Computed values

formula & symmetry & system & measured & theory & remark & work function φ [eV] \\
\hline
TiVGe2Si2 (110) surface & F222 & 8.2 Å thick film & - & r2SCAN & - & 4.12 \\
rocksalt NbC (001) surface & Fm-3m & 11.1 Å thick film & NbC (Fm-3m): work function 4.02 eV (298 K) & PBE & - & 3.68 \\
B19 TiAu martensite (110) surface & - & 4.9 Å thick film & - & PBEsol & - & 4.70 \\
CaMnBi2 & P4/nmm & (100) surface, 6.8 Å film & - & r2SCAN & not the ground state; doubtful & 3.78 \\